Computed values

Formula & Symmetry & Functional & DOS within ~0.2 eV of E$_{F}$ [states/eV per atom] \\
\hline
Sr$_{2}$CaAl$_{3}$ & P4/mmm & revTPSS & 0.572 \\